Formula	Symmetry	Case	Method	Result
AgAuZr₄	P4/mmm, no. 123	(110) surface, 4.6 Å film	GGA-PBEsol	DOS within ~0.2 eV of EF 1.375 states/eV per atom
As₃CsRb	Fmmm, no. 69	Sr_Cs center, 1 in 6	HSE	calculated maximum gap around the Fermi energy 0.511 eV; calculated E_LUMO − E_HOMO 0.000 eV
Co₃Ge₃Si	Cm, no. 8	-	HSE	calculated bandgap energy 0.00 eV
Ag₂AlGaTe₄	Pc, no. 7	-	r²SCAN	ρ_calc 5.505 g/cc; average nearest-neighbour interatomic distance 2.619 Å; a 7.692 Å; b-axis length 8.900 Å; lattice parameter c 7.697 Å; conventional unit cell angle β 109.6 °